First-principles data

r2SCAN+rVV10 run on triclinic K4Ta2S11 (P-1, #2) finished: nearest-neighbour S–S distance = 2.08 angstrom, distance between the nearest tantalum and sulfur atoms = 2.25 angstrom, distance between the nearest potassium and sulfur atoms = 3.05 angstrom
r2SCAN+rVV10 run on K2AtBr (R-3m) finished: distance between the nearest potassium and bromine atoms = 3.32 angstrom, distance between the nearest potassium and astatine atoms = 3.55 angstrom